MoAlB MAB phase (Cmcm), (001) facet, 6.2 Å film / PBEsol / mean distance to the nearest neighbour: 2.152 Å / distance between the film's outermost nuclei: 4.856 Å / shortest distance between two atoms: 1.757 Å
hexagonal Al1 Ni1 Zr1 (P-62m), (10-10) facet, 6.0 Å film / PBE / mean distance to the nearest neighbour: 2.544 Å / distance between the film's outermost nuclei: 4.518 Å / shortest distance between two atoms: 2.431 Å
Ta2PdS6 (C2/m), sheet, 2 layers / PBE+D3(BJ) / mean distance to the nearest neighbour: 2.402 Å / height between the outermost atoms: 9.389 Å / mean spacing of the layers: 5.741 Å
t-lanthanum niobate, (001) facet, 5.7 Å film / PBEsol / mean distance to the nearest neighbour: 1.940 Å / distance between the film's outermost nuclei: 4.595 Å / shortest distance between two atoms: 1.822 Å
tetragonal Ag1 Cu1 Sn1 (I4/mmm), (001) facet, 18.9 Å film / r2SCAN / mean distance to the nearest neighbour: 2.712 Å / distance between the film's outermost nuclei: 16.36 Å / shortest distance between two atoms: 2.675 Å
trigonal B1 Ge2 V1 (P3m1), (11-20) facet, 7.2 Å film / PBEsol / mean distance to the nearest neighbour: 2.110 Å / distance between the film's outermost nuclei: 6.906 Å / shortest distance between two atoms: 1.781 Å
A-type lutetium(III) oxide, (10-11) facet, 8.1 Å film / PBEsol / mean distance to the nearest neighbour: 2.188 Å / distance between the film's outermost nuclei: 7.175 Å / shortest distance between two atoms: 2.128 Å
L12 trinickel silicide, (111) facet, 4.0 Å film / PBEsol / mean distance to the nearest neighbour: 2.391 Å / distance between the film's outermost nuclei: 1.959 Å / shortest distance between two atoms: 2.391 Å
rhombohedral elemental silver (R-3m), (11-20) facet, 8.6 Å film / PBEsol / mean distance to the nearest neighbour: 2.775 Å / distance between the film's outermost nuclei: 6.970 Å / shortest distance between two atoms: 2.763 Å
LaAu2, (110) film, about 8 Å thick, with Pd for the outermost Au / PBEsol / mean distance to the nearest neighbour: 2.752 Å / height between the outermost atoms: 6.429 Å / distance from a replaced site to the nearest atom of the rest of the film: 2.608 Å
HfIr3, (111) film, about 9 Å thick, with Ta for the outermost Hf / PBEsol / mean distance to the nearest neighbour: 2.666 Å / height between the outermost atoms: 6.662 Å / distance from a replaced site to the nearest atom of the rest of the film: 2.639 Å
Na4IrO4 (I4/m), (001) surface, 7.0 Å film / PBEsol / mean distance to the nearest neighbour: 2.077 Å / distance between the film's outermost nuclei: 4.742 Å / shortest distance between two atoms: 1.914 Å
orthorhombic Sr2Si (Pnma), (010) surface, 7.7 Å film / PBE / mean distance to the nearest neighbour: 3.059 Å / distance between the film's outermost nuclei: 6.510 Å / shortest distance between two atoms: 2.999 Å
orthorhombic Mg3 S1 Se1 Te1 (Imm2), (100) facet, 6.4 Å film / PBEsol / mean distance to the nearest neighbour: 2.509 Å / distance between the film's outermost nuclei: 4.954 Å / shortest distance between two atoms: 2.407 Å
rhombohedral aluminum monoxycarbide (R3m), (11-20) facet, 9.7 Å film / PBEsol / mean distance to the nearest neighbour: 1.876 Å / distance between the film's outermost nuclei: 8.474 Å / shortest distance between two atoms: 1.808 Å
Cu3Al (Pmmn), (100) surface, 8.5 Å film / PBE / mean distance to the nearest neighbour: 2.577 Å / distance between the film's outermost nuclei: 6.505 Å / shortest distance between two atoms: 2.568 Å
hexagonal Rh2 Th1 (P6_3/mmc), (10-10) facet, 12.1 Å film / r2SCAN / mean distance to the nearest neighbour: 2.680 Å / distance between the film's outermost nuclei: 10.80 Å / shortest distance between two atoms: 2.497 Å
trigonal C3 Hf1 Ti2 (P-3m1), (10-10) facet, 8.2 Å film / PBE / mean distance to the nearest neighbour: 2.083 Å / distance between the film's outermost nuclei: 6.961 Å / shortest distance between two atoms: 1.990 Å
titanium mononitride, (110) facet, 5.9 Å film / PBEsol / mean distance to the nearest neighbour: 1.997 Å / distance between the film's outermost nuclei: 4.399 Å / shortest distance between two atoms: 1.959 Å
cubic Bi3 Sr1 (Pm-3m), (111) facet, 11.5 Å film / PBEsol / mean distance to the nearest neighbour: 3.384 Å / distance between the film's outermost nuclei: 8.596 Å / shortest distance between two atoms: 3.311 Å
rhombohedral Bi2 Nb3 Ti3 (R32), (10-10) facet, 10.8 Å film / PBEsol / mean distance to the nearest neighbour: 2.692 Å / distance between the film's outermost nuclei: 9.132 Å / shortest distance between two atoms: 2.568 Å
monoclinic Ge1 S2 Se4 Sn2 (Cm), two-dimensional crystal, 2 layers / PBE+D3(BJ) / mean distance to the nearest neighbour: 2.584 Å / height between the outermost atoms: 9.102 Å / mean spacing of the layers: 5.896 Å
MnP-type chromium monophosphide, (100) facet, 8.0 Å film / PBE (remark: doubtful) / mean distance to the nearest neighbour: 2.321 Å / distance between the film's outermost nuclei: 7.201 Å / shortest distance between two atoms: 2.300 Å
PdNiGeSi, (010) film, about 12 Å thick (on the ordered crystal's own axes), with Pt for the outermost Ge / PBE / mean distance to the nearest neighbour: 2.372 Å / height between the outermost atoms: 10.36 Å / distance from a replaced site to the nearest atom of the rest of the film: 2.426 Å